monoclinic RuFe2Nb9 in C2/m, no. 12, -1% biaxial strain in the (001) plane / DFT-PBEsol / volume 16 Å³/atom
Al7InO12 in Pm / DFT (LDA) / mean electron mass 0.41 m_e
V2CN in P-6m2 / hybrid DFT (HSE06) / computed band gap 0.0 eV
BaPd2Si in R-3m / r2SCAN+rVV10 / density of states within about 0.2 eV of the Fermi level 0.558 states/eV per atom / mean Fermi velocity 6.055 10⁵ m/s
hexagonal Rh3Ru in P-6m2, no. 187 / SevenNet-0 (machine-learned potential) / elastic constant C44 50.59 GPa / Poisson's ratio (Hill average) 0.401 / longitudinal speed of sound in a polycrystal 5.244 km/s / transverse speed of sound in a polycrystal 2.131 km/s / elastic Debye temperature 296.2 K; vs measured: Rh0.75Ru0.25 (alloy, Fm-3m): Debye temperature = 396.9 K (calorimetric, from 1.4 to 4.2 K data, low-temperature specific heat)
Ir6Zn3AlGa2 in Immm / DFT (LDA) (remark: doubtful: it includes the strain energy of another functional's geometry) / energy of mixing from Ir2ZnGa and Ir2ZnAl in the Fm-3m structure -1.539 meV/atom
orthorhombic Al4N3As in Pmm2, no. 25 / DFT (LDA) / energy of formation -1.2 eV/atom
monoclinic Ti2NiHfSi4 in Pm, no. 6 / DFT-PBEsol / phonon-limited resistivity at 300 K 84 μΩ cm
LaBiInS4Cl in Cm / DFT-PBEsol / shear modulus (Hill average) 28.99 GPa / Young's modulus (Hill average) 73.16 GPa / highest zone-centre vibration of the computed cell 294.5 cm⁻¹ / energy of mixing from Bi2InS4Cl and La2InS4Cl in the C2/m structure -11.19 meV/atom / Poisson's ratio (Hill average) 0.262 / longitudinal speed of sound in a polycrystal 3.979 km/s
tetragonal ordered MgSe0.4Te0.6 in I-4m2, no. 119, +1.6% uniaxial strain along [001] / DFT-PBEsol / computed band gap 2.1 eV
Mg4CuZn in I422 / DFT (LDA) / computed band gap 0.0 eV
In4GaAs4Sb in I-4m2, +1.5% biaxial strain in the (001) plane, other dimensions held / DFT (r2SCAN) / energy relative to the unstrained cell 4.801 meV/atom / mean in-plane stress, positive in tension 1.737 GPa
monoclinic GaIn5As2P2Sb2 in C2, no. 5 / DFT-PBEsol / energy of formation -0.1 eV/atom
rhombohedral PbB2SnO6 in R-3, no. 148 / DFT-PBEsol / computed smallest direct gap 3.870 eV
hexagonal Zn3Ni2Sr in P6/mmm, no. 191 / hybrid DFT (HSE06) (remark: doubtful: it includes the strain energy of another functional's geometry) / energy of formation -0.2 eV/atom
monoclinic SnZrSe2Te2 in C2/m, no. 12 / DFT (LDA) (remark: doubtful: it includes the strain energy of another functional's geometry) / energy of formation -0.6 eV/atom